With r²SCAN, we obtain for rhombohedral Ce₂Ir₃Cu (R3̄m) a real part of the dielectric constant at a wavelength of 633 nm of -1.1 and a dielectric loss factor ε″ at 633 nm wavelength of 28.

With r²SCAN, we obtain for monoclinic Hg₂WO₄ (C2/c) a ratio of bulk modulus to shear modulus of 3.37, a speed of longitudinal sound waves of 3.11 km s⁻¹, a vt of 1.43 km s⁻¹, a vm of 1.61 km s⁻¹, a Debye temperature of 189 K and a minimal lattice thermal conductivity (k_min) of 0.52 W/(m·K).

With r²SCAN, we obtain for monoclinic La₃NiIr (C2/m) an average QTAIM atomic volume of La of 28.9 Å3, an average QTAIM atomic volume of Ni of 26.4 Å3 and an average QTAIM atomic volume of Ir of 33.2 Å3.

With HSE06, we obtain for monoclinic USnF₆ (P2/c) a computed minimum vertical gap between the valence and conduction bands of 3.38 eV.

Calculations on Fe4Si (I4/m) with r²SCAN yield an occupation n_3d per Fe atom of 6.8, a centre of gravity of the occupied Fe 3d states with respect to the Fermi energy of -2.76 eV, an occupation n_3p per Si atom of 3.3 and a centre of gravity of the occupied Si 3p states with respect to the Fermi energy of -4.75 eV.

Calculations on monoclinic La₃Mg₇Al₄ (C2/m) with r²SCAN yield an average QTAIM atomic volume of La of 27.0 Å3, an average QTAIM atomic volume of Mg of 11.8 Å3 and an average QTAIM atomic volume of Al of 46.3 Å3.

With r2SCAN+rVV10, we obtain for C17H16N4O2 (P-1) an electron effective mass at 3° from the a axis of 1.1 m₀, an electron effective mass along an axis tilted 8 degrees from [011̄] of 3.2 m₀ and an electron effective mass along an axis tilted 6 degrees from [011] of 6.0 m₀.

With r²SCAN, we obtain for orthorhombic Ba₆Ag₅In (Immm) a D(EF) of 0.85 per eV per atom.

With r²SCAN, we obtain for La4IrCu3 (Pmm2) an avg. Bader charge (La) of 1.22 e, an avg. Bader charge (Ir) of -1.76 e and an avg. Bader charge (Cu) of -1.04 e.

Calculations on Hf2Cu2Al (P4/mbm) with r²SCAN yield a CIELAB lightness L* of 80, a color coordinate a* of 0.00, a b* of 3 and a CIE 1976 a,b chroma of 3.

Calculations on tetragonal YFe₂Al₂B (P4/mmm) with r²SCAN (remark: metallic, and in good metals electrons carry most of the heat) yield a ratio of bulk modulus to shear modulus of 1.23, a speed of longitudinal sound waves of 6.70 km s⁻¹, a vt of 4.19 km s⁻¹, a vm of 4.61 km s⁻¹, a Debye temperature of 561 K and a minimal lattice thermal conductivity (k_min) of 1.4 W/(m·K).

With HSE06, we obtain for trigonal CaFeTeO₆ (P312) a computed band gap of 1.62 eV.